First-principles data

| formula | system | functional | remark | Bader charge of the Ga atom [e] | total Bader charge of the ligands [e] | outward displacement of the Ga atom [Å] | length of the Ga atom's shortest bond to the surface [Å] | number of the Ga atom's remaining bonds to the surface |
|---|---|---|---|---|---|---|---|---|
| β-Ga₂O₃ (010), clean surface | top Ga atom (originally bonded to 3 O) carrying 1 acac (the surface has 1 H on its O atoms), 1.37 nm² slab cell | r2SCAN+rVV10 | the surface is metastable, as it has a lower form | 2.01 | -0.64 | 0.46 | 1.82 | 3 |